Computed values

Crystal, Symmetry, Case, Functional, Result
C3H3N7O3, P-1, -, revPBE0, theoretical energy band gap 5.11 eV
Ti4SnS10, C2/m, "+3.6% biaxial strain in (001), no Poisson relaxation", r2SCAN+D3(BJ), theoretical energy band gap 0.60 eV
HfPt2S2Se4, P3m1, -, HSE12s, theoretical energy band gap 0.78 eV
Co6SiSb, P4/mmm, -, MACE-MPA-0 (machine-learned potential), average volume per atom 11.7 Å³/atom